cubic AsMgNi [F$\bar{4}$3m] was studied in r2SCAN+rVV10, where its volumetric mass density equals 5.62 g/cm³, its energy relative to competing phases equals 75 meV per atom, its cohesive energy equals 3.71 eV atom⁻¹ and its D(E$_{F}$) equals 0.52 per eV per atom.

Within r2SCAN, cubic Nd$_{3}$Ni$_{6}$Si$_{2}$ [Im$\bar{3}$m] is found to have a volumetric mass density of 7.96 g/cm³, an energy relative to competing phases of 34 meV per atom and a D(E$_{F}$) of 0.38 per eV per atom.

Within r2SCAN+rVV10, tetragonal K$_{2}$Mg$_{6}$N$_{4}$P$_{6}$SSrTh$_{4}$ [I4/mmm] is found to have a volumetric mass density of 4.88 g/cm³, an energy relative to competing phases of 48 meV per atom and a cohesive energy of 4.85 eV atom⁻¹.

rhombohedral ordered Zr$_{0.5}$Ti$_{0.5}$N [R$\bar{3}$m] was studied in r2SCAN, where its volumetric mass density equals 6.43 g/cm³, its energy relative to competing phases equals 60 meV per atom, its cohesive energy equals 6.88 eV atom⁻¹ and its D(E$_{F}$) equals 0.39 per eV per atom.

Within r2SCAN, trigonal NdO$_{6}$Rb$_{3}$Sb$_{2}$ [P$\bar{3}$m1] is found to have a volumetric mass density of 4.86 g/cm³ and an energy relative to competing phases of -52 meV per atom.

Within r2SCAN, kesterite Cu$_{2}$GeS$_{4}$Zn [I$\bar{4}$] is found to have a volumetric mass density of 4.41 g/cm³, an energy relative to competing phases of -6 meV per atom and a cohesive energy of 3.69 eV atom⁻¹. Experiment gives Cu2GeS4Zn (orthorhombic, Pmn21) a density of 4.35 g/cm³.

Within r2SCAN+rVV10, orthorhombic F$_{6}$NSb$_{3}$ [Pbcm] is found to have a volumetric mass density of 5.35 g/cm³, an energy relative to competing phases of 68 meV per atom and a cohesive energy of 3.76 eV atom⁻¹.

Within r2SCAN, hexagonal Cd$_{2}$PtTh$_{6}$ [P$\bar{6}$2m] is found to have a volumetric mass density of 11.60 g/cm³, an energy relative to competing phases of 32 meV per atom, a cohesive energy of 5.16 eV atom⁻¹ and a D(E$_{F}$) of 1.14 per eV per atom.

Tb2Se3 [Fddd] was studied in r2SCAN, where its volumetric mass density equals 6.28 g/cm³ and its energy relative to competing phases equals -77 meV per atom.

B20 FeGe was studied in r2SCAN, where its volumetric mass density equals 8.10 g/cm³, its cohesive energy equals 4.16 eV atom⁻¹ and its D(E$_{F}$) equals 0.302 per eV per atom.

Within r2SCAN, Ba2LaIn4B4N4 [R3m] is found to have a volumetric mass density of 5.03 g/cm³, an energy relative to competing phases of 114 meV per atom, a cohesive energy of 5.07 eV atom⁻¹ and a D(E$_{F}$) of 0.37 per eV per atom.

Within r2SCAN, tetragonal CoCrO$_{4}$Sc [P4$_{1}$22] is found to have a volumetric mass density of 4.75 g/cm³, an energy relative to competing phases of 39 meV per atom and a cohesive energy of 5.95 eV atom⁻¹.

Within r2SCAN+U, tetragonal Ni$_{18}$O$_{20}$Th [P4/nmm] is found to have a volumetric mass density of 7.14 g/cm³ and an energy relative to competing phases of 32 meV per atom.

Within r2SCAN+rVV10, Ra2PO2N2H [Pnma] is found to have a volumetric mass density of 7.38 g/cm³, an energy relative to competing phases of -35 meV per atom and a cohesive energy of 4.93 eV atom⁻¹.

rhombohedral Ba$_{6}$Cm$_{2}$Mo$_{3}$O$_{18}$ [R$\bar{3}$] was studied in r2SCAN+U, where its volumetric mass density equals 7.14 g/cm³ and its energy relative to competing phases equals 9 meV per atom.

trigonal In$_{3}$SSe$_{3}$ [P$\bar{3}$m1] was studied in r2SCAN+rVV10, where its volumetric mass density equals 5.29 g/cm³, its energy relative to competing phases equals 12 meV per atom and its cohesive energy equals 3.40 eV atom⁻¹.